amorphous In-Zn oxide (In:Zn = 1:1), O atom (neighbours Zn at 2.05 Å (which has 4 O), In at 2.12 Å (6 O), In at 2.15 Å (5 O), In at 2.31 Å (7 O)), defect-free, quenched sample 7, 1 eV broadening, energy scale calibrated to ZnO's measured peak by r2SCAN with half a core hole (remark: not checked against measurements; a learned potential made the glass) => maximum cross-section σ_max of the 1st of 4 O K-edge absorption peaks 0.98 Mb, maximum cross-section σ_max of O K-edge absorption peak 2 of 4 0.86 Mb, O K-edge XAS peak height (absolute cross section, 3rd of 4 peaks) 0.86 Mb, peak absorption cross section σ_peak at the oxygen K edge (4th peak out of 4) 0.42 Mb
a-InGaZnO4 cooled at a rate of 270 × 10¹² K/s, O atom (neighbours Ga at 1.86 Å (which has 4 O), Zn at 2.05 Å (4 O), In at 2.18 Å (6 O), In at 2.36 Å (6 O); 2.58 Å from the defect) at an O vacancy (charge 0; the missing O was bonded to 1 In, 2 Ga and 1 Zn; nearest metals In at 1.2 Å, Ga at 1.7 Å, Ga at 2.3 Å, Zn at 2.6 Å and In at 3.6 Å), 1 eV broadening, energies calibrated against the measured ZnO peak by r2SCAN with half a core hole (remark: not checked against measurements; a learned potential made the glass) => maximum cross-section σ_max of the 1st of 3 O K-edge absorption peaks 1.56 Mb, maximum cross-section σ_max of O K-edge absorption peak 2 of 3 0.93 Mb, O K-edge XAS peak height (absolute cross section, 3rd of 3 peaks) 0.92 Mb
a-GaZnO (Ga:Zn = 5:1), O atom (neighbours Ga at 1.85 Å (which has 4 O), Ga at 1.88 Å (3 O), Zn at 2.18 Å (5 O); 2.71 Å from the defect) at an O vacancy (charge 0; the missing O was bonded to 3 Ga; nearest metals Ga at 1.5 Å, Ga at 1.9 Å, Ga at 2.5 Å, Ga at 3.1 Å and Ga at 3.5 Å), 1 eV broadening, energies calibrated against the measured ZnO peak by r2SCAN with half a core hole (remark: not checked against measurements; a learned potential made the glass) => maximum cross-section σ_max of the 1st of 2 O K-edge absorption peaks 0.95 Mb, maximum cross-section σ_max of O K-edge absorption peak 2 of 2 1.31 Mb
amorphous In-Zn oxide (In:Zn = 1:2), O atom (neighbours Zn at 1.93 Å (which has 4 O), Zn at 2.05 Å (4 O), Zn at 2.05 Å (4 O), Zn at 2.10 Å (5 O)), defect-free, quenched sample 3, rearranged to a lower form, 1 eV broadening, energy scale calibrated to ZnO's measured peak by LAK with a full core hole on r2SCAN geometries (remark: not checked against measurements; a learned potential made the glass) => maximum cross-section σ_max of the 1st of 3 O K-edge absorption peaks 0.92 Mb, maximum cross-section σ_max of O K-edge absorption peak 2 of 3 0.47 Mb, O K-edge XAS peak height (absolute cross section, 3rd of 3 peaks) 0.55 Mb
a-InZnO (In:Zn = 5:1), O atom (neighbours In at 2.12 Å (which has 5 O), In at 2.17 Å (5 O), In at 2.22 Å (6 O)), no defects, quench #6, broadening = 1 eV, energy calibrated to expt. ZnO peak by r2SCAN with a full core hole (remark: not checked against measurements; a learned potential made the glass) => maximum cross-section σ_max of the 1st of 2 O K-edge absorption peaks 1.24 Mb, maximum cross-section σ_max of O K-edge absorption peak 2 of 2 0.71 Mb
amorphous Ga-Zn oxide (Ga:Zn = 1:2), O atom (of a hydroxyl; neighbours Zn at 1.91 Å (which has 4 O), Zn at 1.96 Å (4 O); H at 0.984 Å; 0.98 Å from the defect) at interstitial H (charge +1; as a hydroxyl; nearest metals Zn at 2.3 Å, Zn at 2.4 Å, Ga at 2.5 Å, Zn at 2.8 Å and Zn at 3.0 Å), 1 eV broadening, energy scale calibrated to ZnO's measured peak by LAK with a full core hole on r2SCAN geometries (remark: not checked against measurements; a learned potential made the glass) => maximum cross-section σ_max of the 1st of 3 O K-edge absorption peaks 0.95 Mb, maximum cross-section σ_max of O K-edge absorption peak 2 of 3 1.31 Mb, O K-edge XAS peak height (absolute cross section, 3rd of 3 peaks) 0.45 Mb
a-InZnO (In:Zn = 1:5), O atom (neighbours Zn at 1.98 Å (which has 4 O), Zn at 1.99 Å (4 O), Zn at 2.00 Å (4 O), Zn at 2.06 Å (4 O)), no defects, quench #1, broadening = 1 eV, energy calibrated to expt. ZnO peak by r2SCAN with a full core hole (remark: not checked against measurements; a learned potential made the glass) => maximum cross-section σ_max of the 1st of 3 O K-edge absorption peaks 1.29 Mb, maximum cross-section σ_max of O K-edge absorption peak 2 of 3 0.55 Mb, O K-edge XAS peak height (absolute cross section, 3rd of 3 peaks) 0.40 Mb
amorphous In-Ga-Zn-O (In:Ga:Zn = 1:4:1), O atom (neighbours Ga at 1.89 Å (which has 5 O), Ga at 1.94 Å (6 O), In at 2.10 Å (6 O)), no defects, quench #4, broadening = 1 eV, energy calibrated to expt. ZnO peak by LAK with a full core hole on r2SCAN geometries (remark: not checked against measurements; a learned potential made the glass) => maximum cross-section σ_max of the 1st of 3 O K-edge absorption peaks 0.91 Mb, maximum cross-section σ_max of O K-edge absorption peak 2 of 3 0.87 Mb, O K-edge XAS peak height (absolute cross section, 3rd of 3 peaks) 0.66 Mb
amorphous In-Ga-Zn oxide (In:Ga:Zn = 3:2:1), O atom (neighbours In at 2.03 Å (which has 5 O), In at 2.07 Å (6 O), In at 2.09 Å (5 O)), defect-free, quenched sample 1, 1 eV broadening, energy scale calibrated to ZnO's measured peak by r2SCAN with half a core hole (remark: not checked against measurements; a learned potential made the glass) => maximum cross-section σ_max of the 1st of 3 O K-edge absorption peaks 0.87 Mb, maximum cross-section σ_max of O K-edge absorption peak 2 of 3 0.79 Mb, O K-edge XAS peak height (absolute cross section, 3rd of 3 peaks) 0.83 Mb
amorphous In-Ga-Zn-O (In:Ga:Zn = 2:1:1), O atom (neighbours Ga at 1.85 Å (which has 3 O), Zn at 1.93 Å (5 O), In at 2.07 Å (5 O); 2.33 Å from the defect) at an O vacancy (charge 0; the missing O was bonded to 1 In and 2 Ga; nearest metals Ga at 1.1 Å, Ga at 1.7 Å, In at 2.6 Å, In at 3.0 Å and Zn at 3.3 Å), 1 eV broadening, energies calibrated against the measured ZnO peak by r2SCAN with half a core hole (remark: not checked against measurements; a learned potential made the glass) => maximum cross-section σ_max of the 1st of 5 O K-edge absorption peaks 0.60 Mb, maximum cross-section σ_max of O K-edge absorption peak 2 of 5 0.93 Mb, O K-edge XAS peak height (absolute cross section, 3rd of 5 peaks) 0.81 Mb, peak absorption cross section σ_peak at the oxygen K edge (4th peak out of 5) 0.96 Mb, peak absorption cross section σ_peak at the oxygen K edge (5th peak out of 5) 0.62 Mb
amorphous In-Ga-Zn-O (In:Ga:Zn = 1:2:1), O atom (neighbours Zn at 1.94 Å (which has 4 O), Ga at 1.98 Å (5 O), Zn at 2.08 Å (4 O), Ga at 2.15 Å (5 O); 2.52 Å from the defect) at an O vacancy (charge +2; the missing O was bonded to 1 In and 2 Zn; nearest metals Zn at 2.0 Å, In at 2.0 Å, Zn at 2.1 Å, Ga at 3.5 Å and In at 3.7 Å), 1 eV broadening, energies calibrated against the measured ZnO peak by r2SCAN with half a core hole (remark: not checked against measurements; a learned potential made the glass; includes a lasting rearrangement of the glass) => maximum cross-section σ_max of the 1st of 2 O K-edge absorption peaks 1.49 Mb, maximum cross-section σ_max of O K-edge absorption peak 2 of 2 0.92 Mb
a-GaZnO (Ga:Zn = 1:1), O atom (neighbours Ga at 1.83 Å (which has 4 O), Ga at 1.90 Å (4 O), Zn at 1.98 Å (4 O); 3.75 Å from the defect) at an O vacancy (charge 0; the missing O was bonded to 2 Ga and 2 Zn; nearest metals Ga at 1.2 Å, Ga at 1.6 Å, Zn at 2.4 Å, Zn at 2.4 Å and Zn at 3.4 Å), 1 eV broadening, energies calibrated against the measured ZnO peak by r2SCAN with half a core hole (remark: not checked against measurements; a learned potential made the glass) => maximum cross-section σ_max of the 1st of 4 O K-edge absorption peaks 0.99 Mb, maximum cross-section σ_max of O K-edge absorption peak 2 of 4 1.26 Mb, O K-edge XAS peak height (absolute cross section, 3rd of 4 peaks) 0.53 Mb, peak absorption cross section σ_peak at the oxygen K edge (4th peak out of 4) 0.48 Mb
amorphous Ga2O3, O atom (neighbours Ga at 1.85 Å (which has 4 O), Ga at 1.92 Å (5 O), Ga at 1.95 Å (5 O)), no defects, quench #8, broadening = 1 eV, energy calibrated to expt. ZnO peak by r2SCAN with half a core hole (remark: not checked against measurements; a learned potential made the glass) => maximum cross-section σ_max of the 1st of 3 O K-edge absorption peaks 1.36 Mb, maximum cross-section σ_max of O K-edge absorption peak 2 of 3 0.86 Mb, O K-edge XAS peak height (absolute cross section, 3rd of 3 peaks) 0.80 Mb
amorphous In-Ga-Zn-O (In:Ga:Zn = 10:1:1), O atom (neighbours In at 2.13 Å (which has 4 O), In at 2.21 Å (5 O), In at 2.38 Å (6 O), In at 2.40 Å (5 O); 2.5 Å from the defect) at an O vacancy (charge +2; the missing O was bonded to 4 In; nearest metals In at 2.3 Å, In at 2.5 Å, In at 2.5 Å, In at 3.1 Å and In at 3.6 Å), 1 eV broadening, energies calibrated against the measured ZnO peak by LAK with a full core hole on r2SCAN geometries (remark: not checked against measurements; a learned potential made the glass) => maximum cross-section σ_max of the 1st of 3 O K-edge absorption peaks 0.99 Mb, maximum cross-section σ_max of O K-edge absorption peak 2 of 3 0.89 Mb, O K-edge XAS peak height (absolute cross section, 3rd of 3 peaks) 0.71 Mb
amorphous In-Ga oxide (In:Ga = 1:5), O atom (neighbours Ga at 1.86 Å (which has 4 O), Ga at 1.87 Å (5 O), In at 2.05 Å (5 O); 3.35 Å from the defect) at an O vacancy (charge 0; the missing O was bonded to 1 In and 2 Ga; nearest metals Ga at 1.3 Å, Ga at 1.4 Å, In at 2.6 Å, Ga at 3.3 Å and In at 3.7 Å), 1 eV broadening, energy scale calibrated to ZnO's measured peak by LAK with a full core hole on r2SCAN geometries (remark: not checked against measurements; a learned potential made the glass) => maximum cross-section σ_max of the 1st of 3 O K-edge absorption peaks 0.87 Mb, maximum cross-section σ_max of O K-edge absorption peak 2 of 3 0.93 Mb, O K-edge XAS peak height (absolute cross section, 3rd of 3 peaks) 0.87 Mb
amorphous In-Ga-Zn-O (In:Ga:Zn = 2:2:1), O atom (neighbours Ga at 1.96 Å (which has 4 O), Zn at 2.01 Å (4 O), Zn at 2.09 Å (4 O), In at 2.14 Å (5 O)), no defects, quench #5, broadening = 1 eV, energy calibrated to expt. ZnO peak by LAK with a full core hole on r2SCAN geometries (remark: not checked against measurements; a learned potential made the glass) => maximum cross-section σ_max of the 1st of 3 O K-edge absorption peaks 1.48 Mb, maximum cross-section σ_max of O K-edge absorption peak 2 of 3 0.82 Mb, O K-edge XAS peak height (absolute cross section, 3rd of 3 peaks) 0.34 Mb
a-InGaO (In:Ga = 1:2), O atom (neighbours Ga at 1.85 Å (which has 4 O), Ga at 1.89 Å (4 O), Ga at 1.96 Å (5 O)), no defects, quench #2, broadening = 1 eV, energy calibrated to expt. ZnO peak by r2SCAN with half a core hole (remark: not checked against measurements; a learned potential made the glass) => maximum cross-section σ_max of the 1st of 3 O K-edge absorption peaks 0.99 Mb, maximum cross-section σ_max of O K-edge absorption peak 2 of 3 1.05 Mb, O K-edge XAS peak height (absolute cross section, 3rd of 3 peaks) 1.04 Mb
amorphous In-Ga-Zn-O (In:Ga:Zn = 2:1:3), O atom (neighbours Zn at 1.91 Å (which has 4 O), Ga at 1.91 Å (4 O), Zn at 1.96 Å (4 O), In at 2.26 Å (6 O); 2.78 Å from the defect) at an O vacancy (charge 0; the missing O was bonded to 2 In and 1 Zn; nearest metals In at 2.0 Å, Zn at 2.3 Å, In at 2.6 Å, Zn at 2.6 Å and In at 3.0 Å), 1 eV broadening, energies calibrated against the measured ZnO peak by r2SCAN with a full core hole (remark: not checked against measurements; a learned potential made the glass; it may ionize in a larger cell) => maximum cross-section σ_max of the 1st of 3 O K-edge absorption peaks 1.04 Mb, maximum cross-section σ_max of O K-edge absorption peak 2 of 3 1.05 Mb, O K-edge XAS peak height (absolute cross section, 3rd of 3 peaks) 0.41 Mb
amorphous In-Ga-Zn-O (In:Ga:Zn = 3:1:1), O atom (neighbours Zn at 2.06 Å (which has 4 O), In at 2.14 Å (6 O), In at 2.20 Å (5 O), In at 2.22 Å (5 O); 2.68 Å from the defect) at an O vacancy (charge +2; the missing O was bonded to 2 In and 2 Zn; nearest metals Zn at 2.2 Å, In at 2.5 Å, Zn at 2.6 Å, In at 2.7 Å and Zn at 3.6 Å), 1 eV broadening, energies calibrated against the measured ZnO peak by r2SCAN with a full core hole (remark: not checked against measurements; a learned potential made the glass) => maximum cross-section σ_max of the 1st of 2 O K-edge absorption peaks 1.16 Mb, maximum cross-section σ_max of O K-edge absorption peak 2 of 2 0.77 Mb
a-GaZnO (Ga:Zn = 1:5), O atom (neighbours Zn at 1.96 Å (which has 4 O), Zn at 1.97 Å (3 O), Zn at 2.05 Å (4 O), Zn at 2.09 Å (4 O); 2.95 Å from the defect) at an O vacancy (charge 0; the missing O was bonded to 2 Ga and 1 Zn; nearest metals Ga at 1.6 Å, Ga at 1.8 Å, Zn at 2.5 Å, Zn at 3.0 Å and Zn at 3.4 Å), 1 eV broadening, energies calibrated against the measured ZnO peak by r2SCAN with half a core hole (remark: not checked against measurements; a learned potential made the glass) => maximum cross-section σ_max of the 1st of 2 O K-edge absorption peaks 1.18 Mb, maximum cross-section σ_max of O K-edge absorption peak 2 of 2 0.65 Mb
amorphous In-Ga-Zn-O (In:Ga:Zn = 3:1:2), O atom (of a hydroxyl; neighbours Zn at 2.01 Å (which has 4 O), Ga at 2.04 Å (5 O), Zn at 2.23 Å (5 O); H at 0.987 Å; 0.99 Å from the defect) at interstitial H (charge +1; as a hydroxyl; nearest metals In at 2.5 Å, Zn at 2.5 Å, Zn at 2.5 Å, Ga at 2.7 Å and Ga at 3.0 Å), 1 eV broadening, energies calibrated against the measured ZnO peak by r2SCAN with a full core hole (remark: not checked against measurements; a learned potential made the glass) => maximum cross-section σ_max of the 1st of 3 O K-edge absorption peaks 1.20 Mb, maximum cross-section σ_max of O K-edge absorption peak 2 of 3 1.15 Mb, O K-edge XAS peak height (absolute cross section, 3rd of 3 peaks) 0.88 Mb
amorphous In-Ga oxide (In:Ga = 2:1), mean spectrum of 8 random O atoms, defect-free, quenched sample 3, 1 eV broadening, energy scale calibrated to ZnO's measured peak by LAK with a full core hole on r2SCAN geometries (remark: not checked against measurements; a learned potential made the glass) => maximum cross-section σ_max of the 1st of 2 O K-edge absorption peaks 0.92 Mb, maximum cross-section σ_max of O K-edge absorption peak 2 of 2 0.69 Mb
amorphous Ga-Zn oxide (Ga:Zn = 2:1), O atom (neighbours Ga at 1.81 Å (which has 4 O), Zn at 1.93 Å (4 O), Zn at 2.01 Å (4 O)), defect-free, quenched sample 4, 1 eV broadening, energy scale calibrated to ZnO's measured peak by r2SCAN with half a core hole (remark: not checked against measurements; a learned potential made the glass) => maximum cross-section σ_max of the 1st of 2 O K-edge absorption peaks 1.03 Mb, maximum cross-section σ_max of O K-edge absorption peak 2 of 2 1.13 Mb
amorphous In-Ga-Zn-O (In:Ga:Zn = 2:3:1), O atom (neighbours Zn at 2.00 Å (which has 5 O), Zn at 2.02 Å (5 O), In at 2.14 Å (6 O), In at 2.21 Å (6 O)), no defects, quench #5, broadening = 1 eV, energy calibrated to expt. ZnO peak by r2SCAN with a full core hole (remark: not checked against measurements; a learned potential made the glass) => maximum cross-section σ_max of the 1st of 3 O K-edge absorption peaks 0.73 Mb, maximum cross-section σ_max of O K-edge absorption peak 2 of 3 0.89 Mb, O K-edge XAS peak height (absolute cross section, 3rd of 3 peaks) 0.60 Mb
amorphous In-Ga-Zn oxide (In:Ga:Zn = 4:2:3), O atom (neighbours Ga at 1.93 Å (which has 3 O), Zn at 2.06 Å (5 O), In at 2.11 Å (6 O), In at 2.30 Å (6 O); 3.07 Å from the defect) at an O vacancy (charge 0; the missing O was bonded to 1 In, 1 Ga and 1 Zn; nearest metals Ga at 1.7 Å, Zn at 1.9 Å, In at 2.4 Å, Zn at 3.0 Å and Zn at 3.5 Å), 1 eV broadening, energy scale calibrated to ZnO's measured peak by r2SCAN with a full core hole (remark: not checked against measurements; a learned potential made the glass) => maximum cross-section σ_max of the 1st of 2 O K-edge absorption peaks 1.03 Mb, maximum cross-section σ_max of O K-edge absorption peak 2 of 2 0.92 Mb
amorphous In-Ga oxide (In:Ga = 1:1), O atom (neighbours Ga at 1.83 Å (which has 4 O), Ga at 2.01 Å (6 O), In at 2.11 Å (5 O)), defect-free, quenched sample 5, 1 eV broadening, energy scale calibrated to ZnO's measured peak by LAK with a full core hole on r2SCAN geometries (remark: not checked against measurements; a learned potential made the glass) => maximum cross-section σ_max of the 1st of 5 O K-edge absorption peaks 0.78 Mb, maximum cross-section σ_max of O K-edge absorption peak 2 of 5 0.82 Mb, O K-edge XAS peak height (absolute cross section, 3rd of 5 peaks) 0.87 Mb, peak absorption cross section σ_peak at the oxygen K edge (4th peak out of 5) 0.69 Mb, peak absorption cross section σ_peak at the oxygen K edge (5th peak out of 5) 0.52 Mb
amorphous In-Ga-Zn-O (In:Ga:Zn = 2:1:2), O atom (of a hydroxyl; neighbours Ga at 1.98 Å (which has 4 O), In at 2.24 Å (5 O), In at 2.31 Å (6 O); H at 1.031 Å; 1.03 Å from the defect) at interstitial H (charge +1; as a hydroxyl; nearest metals In at 2.6 Å, In at 2.7 Å, Ga at 2.7 Å, In at 2.8 Å and In at 3.0 Å), 1 eV broadening, energies calibrated against the measured ZnO peak by r2SCAN with a full core hole (remark: not checked against measurements; a learned potential made the glass) => maximum cross-section σ_max of the 1st of 2 O K-edge absorption peaks 1.00 Mb, maximum cross-section σ_max of O K-edge absorption peak 2 of 2 1.40 Mb
amorphous In-Ga-Zn oxide (In:Ga:Zn = 1:1:2), O atom (neighbours Ga at 1.83 Å (which has 4 O), Zn at 1.89 Å (3 O), In at 2.11 Å (5 O); 3.67 Å from the defect) at an O vacancy (charge +2; the missing O was bonded to 1 In and 2 Zn; nearest metals Zn at 2.0 Å, Zn at 2.4 Å, In at 2.7 Å, Ga at 3.1 Å and Ga at 3.5 Å), 1 eV broadening, energy scale calibrated to ZnO's measured peak by r2SCAN with half a core hole (remark: not checked against measurements; a learned potential made the glass) => maximum cross-section σ_max of the 1st of 5 O K-edge absorption peaks 1.02 Mb, maximum cross-section σ_max of O K-edge absorption peak 2 of 5 0.86 Mb, O K-edge XAS peak height (absolute cross section, 3rd of 5 peaks) 0.71 Mb, peak absorption cross section σ_peak at the oxygen K edge (4th peak out of 5) 0.76 Mb, peak absorption cross section σ_peak at the oxygen K edge (5th peak out of 5) 0.51 Mb
amorphous In-Ga-Zn-O (In:Ga:Zn = 5:1:6), O atom (neighbours Ga at 1.85 Å (which has 4 O), Zn at 2.10 Å (4 O), Zn at 2.11 Å (4 O), In at 2.48 Å (6 O); 1.64 Å from the defect) at an O vacancy (charge +2; the missing O was bonded to 1 In, 1 Ga and 2 Zn; nearest metals Zn at 1.9 Å, Zn at 2.2 Å, Ga at 2.4 Å, In at 2.6 Å and Zn at 3.1 Å), 1 eV broadening, energies calibrated against the measured ZnO peak by r2SCAN with a full core hole (remark: not checked against measurements; a learned potential made the glass) => maximum cross-section σ_max of the 1st of 3 O K-edge absorption peaks 1.08 Mb, maximum cross-section σ_max of O K-edge absorption peak 2 of 3 0.88 Mb, O K-edge XAS peak height (absolute cross section, 3rd of 3 peaks) 0.68 Mb
a-InZnO (In:Zn = 2:1), O atom (neighbours In at 2.06 Å (which has 5 O), In at 2.09 Å (5 O), In at 2.13 Å (5 O)), no defects, quench #8, broadening = 1 eV, energy calibrated to expt. ZnO peak by LAK with a full core hole on r2SCAN geometries (remark: not checked against measurements; a learned potential made the glass) => maximum cross-section σ_max of the 1st of 2 O K-edge absorption peaks 1.03 Mb, maximum cross-section σ_max of O K-edge absorption peak 2 of 2 0.82 Mb
amorphous In-Ga-Zn-O (In:Ga:Zn = 1:3:6), O atom (of a hydroxyl; neighbours Zn at 1.96 Å (which has 4 O), In at 2.03 Å (4 O); H at 0.993 Å; 0.99 Å from the defect) at interstitial H (charge +1; as a hydroxyl; nearest metals Zn at 2.5 Å, Ga at 2.7 Å, In at 2.8 Å, Zn at 3.0 Å and Zn at 3.1 Å), 1 eV broadening, energies calibrated against the measured ZnO peak by r2SCAN with half a core hole (remark: not checked against measurements; a learned potential made the glass) => maximum cross-section σ_max of the 1st of 4 O K-edge absorption peaks 0.63 Mb, maximum cross-section σ_max of O K-edge absorption peak 2 of 4 0.94 Mb, O K-edge XAS peak height (absolute cross section, 3rd of 4 peaks) 1.54 Mb, peak absorption cross section σ_peak at the oxygen K edge (4th peak out of 4) 0.66 Mb
a-InZnO (In:Zn = 1:3), O atom (neighbours Zn at 1.93 Å (which has 4 O), Zn at 1.98 Å (4 O), Zn at 2.03 Å (4 O), In at 2.25 Å (5 O)), no defects, quench #7, broadening = 1 eV, energy calibrated to expt. ZnO peak by r2SCAN with half a core hole (remark: not checked against measurements; a learned potential made the glass) => maximum cross-section σ_max of the 1st of 4 O K-edge absorption peaks 1.04 Mb, maximum cross-section σ_max of O K-edge absorption peak 2 of 4 1.15 Mb, O K-edge XAS peak height (absolute cross section, 3rd of 4 peaks) 0.52 Mb, peak absorption cross section σ_peak at the oxygen K edge (4th peak out of 4) 0.39 Mb